F-43m AlP host with germanium incorporated at 1.56% of the phosphorus lattice positions (3.8×10²⁰ cm⁻³), periodic array of neutral dopants, at the undoped r2SCAN lattice, a competing form, site symmetry -43m
functional: DFT-r2SCAN
remark: not checked against measurements
energy above the ground-state defect configuration with 3m site symmetry: 0.03 eV
interatomic distance from Ge averaged over its first nearest neighbors (1NN): 2.441 angstrom
Ge offset from the regular lattice position: 0.00 angstrom
net magnetisation per impurity atom: 0.98 μ_B

cubic BN (F-43m) with Si on 1.56% of the N sites (1.3×10²¹ cm⁻³), periodic array of neutral dopants, at the undoped r2SCAN lattice, a competing form, site symmetry -43m
functional: DFT-r2SCAN
remark: not checked against measurements
energy above the ground-state defect configuration with 3m site symmetry: 0.14 eV
interatomic distance from Si averaged over its first nearest neighbors (1NN): 1.806 angstrom
Si offset from the regular lattice position: 0.00 angstrom
net magnetisation per impurity atom: 1 μ_B

cubic BN (F-43m) doped with C on 1.56% of the B sites (1.3×10²¹ cm⁻³), periodic array of neutral dopants, at the undoped r2SCAN lattice, a competing form, site symmetry -43m
functional: DFT-r2SCAN
remark: not checked against measurements
energy above the ground-state defect configuration with 3m site symmetry: 0.45 eV
interatomic distance from C averaged over its first nearest neighbors (1NN): 1.510 angstrom
C offset from the regular lattice position: 0.00 angstrom

SiGe (F-43m) with O on 3.12% of the Si sites (7.3×10²⁰ cm⁻³), ordered alloy, periodic array of neutral dopants, at the undoped r2SCAN lattice, lowest competing form, site symmetry mm2
functional: DFT-r2SCAN
remark: not checked against measurements
energy above the ground-state defect configuration with 3m site symmetry: 0.04 eV
interatomic distance from O averaged over its first nearest neighbors (1NN): 2.336 angstrom
d_min(O–NN): 1.911 angstrom
maximum nearest-neighbor (NN) distance d_max of O: 2.761 angstrom
O offset from the regular lattice position: 0.64 angstrom

2H-MoTe2 (P63/mmc) with Br on 1.56% of the Te sites (4.1×10²⁰ cm⁻³), bulk layered crystal, periodic array of neutral dopants, at the undoped r2SCAN+rVV10 lattice, a competing form, site symmetry m
functional: r2SCAN+rVV10
remark: not checked against measurements
energy above the ground-state defect configuration with 3m site symmetry: -0.03 eV
interatomic distance from Br averaged over its first nearest neighbors (1NN): 2.657 angstrom
d_min(Br–NN): 2.627 angstrom
maximum nearest-neighbor (NN) distance d_max of Br: 2.672 angstrom
Br offset from the regular lattice position: 0.16 angstrom
net magnetisation per impurity atom: 0.99 μ_B